Calculated properties

Within r2SCAN, the (221) surface of Nb3In (space group Pm-3n) is found to have a surface energy of 2.08 J/m².
Within r2SCAN, the (110) surface of Pr2Ti3O8Cl2 (space group Pbcn) is found to have a surface energy of 0.60 J/m².
The (110) facet of CuRh2Te4 (copper rhodium telluride) (space group No. 227) was studied in r2SCAN, where its surface energy equals 0.71 J/m².
Within r2SCAN+rVV10, the (10-10) surface of Sc6ReSb2 (space group P-62m) is found to have a surface energy of 1.23 J/m².
Within r2SCAN+rVV10, the (211) facet of Ca2TiO4 (calcium titanium oxide) (space group No. 139) is found to have a surface energy of 1.28 J/m².
Within r2SCAN+rVV10, the (110) facet of Cs2MgTe2 (cesium magnesium telluride) (space group No. 72) is found to have a surface energy of 0.23 J/m².
Within r2SCAN, the (013) facet of TaFeP (tantalum iron phosphide) (space group No. 62) (NM calculation) is found to have a surface energy of 2.58 J/m².
The (100) facet of La3Mg7Sn4 intermetallic (space group No. 12) was studied in r2SCAN+rVV10, where its surface energy equals 1.00 J/m².